Computed values

Zr(NMe2)4 adsorbed on bare Si0.5Ge0.5(100), with buckled dimers (p(2×2)), coverage 0.82 per nm², intact; r2SCAN+rVV10 (remark: one random arrangement of the alloy); shortest bond from adsorbate Zr to surface Ge: 3.00 Å; shortest bond from adsorbate N to surface Si: 1.85 Å; largest Zr-N bond length change, adsorbed minus free molecule: 0.326 Å; largest C-N bond length change, adsorbed minus free molecule: 0.037 Å; largest C-H bond length change, adsorbed minus free molecule: -0.010 Å